Calculated properties

- ZnO (10-10) on SiO2 (110) [I-42d]: r2SCAN+rVV10 with HSE06 band edges valence offset (film less substrate) 2.57 eV, conduction offset (film less substrate) -2.73 eV
- P6/mmm TaB2(0001) on Fd-3m LaRh2(111): r2SCAN+rVV10 work of separation 4.14 J/m², shortest distance across 2.24 Å, contact potential 3.25 eV
- amorphous B0.7Y0.3O1.5 on 4H-SiC: r2SCAN with hybrid band edges (remark: a learned potential made the glass) hole barrier 3.028 eV
- P-3m1 Rb2PtC2(10-10) on F-43m BP(110): r2SCAN+rVV10 work of separation 0.41 J/m², shortest distance across 3.35 Å, interface dipole -2.75 eV